Computed values

orthorhombic Sr₃P₄ (100) on a tetragonal thorium oxytelluride (001) substrate
functional: r²SCAN+rVV10 with HSE06 band edges
valence band offset ΔEv (positive if lower in ThOTe): -0.29 eV
conduction band offset ΔEc (positive if lower in ThOTe): 0.67 eV

β-Mo₂N (101) on perovskite lanthanum lutetium oxide (111)
functional: r²SCAN+rVV10 with HSE06 band edges
remark: this method failed a lab check: a barrier's change between two metals on one substrate
n-type barrier height: 3.10 eV
p-type barrier height: 3.46 eV

cubic indium phosphide (111)B grown on α-GaGeTe (0001)
functional: r²SCAN+rVV10
work of separation W_sep: 0.28 J/m^2
shortest distance across the interface: 3.82 Å
interface dipole Δ: 1.07 eV

Pm-3m ScAl3(110) on I-42d CuAlTe2(110)
functional: r²SCAN+rVV10
remark: this method failed a lab check: work of separation
work of separation W_sep: 1.47 J/m^2

P-6m2 MoP(0001) on I41/a SrZnF4(101)
functional: r²SCAN+rVV10
remark: this method failed a lab check: work of separation
work of separation W_sep: 1.72 J/m^2

P-6m2 NbN(10-11) on I4/mcm CuAl2(101)
functional: r²SCAN+rVV10
work of separation W_sep: 3.00 J/m^2
shortest distance across the interface: 2.01 Å
contact potential difference V_CPD: -1.15 eV

tetragonal InGaP₂ (112) [zincblende (110)] on a tetragonal zinc germanium arsenide (110) substrate, fit 2
functional: r²SCAN+rVV10 with dielectric-dependent hybrid r²SCAN band edges
remark: not checked against measurements
valence band offset ΔEv (positive if lower in ZnGeAs₂): -0.49 eV
conduction band offset ΔEc (positive if lower in ZnGeAs₂): 0.43 eV

copper on top of germanium (100)
functional: DFT (r2SCAN)
interfacial energy σ: 1.17 J/m^2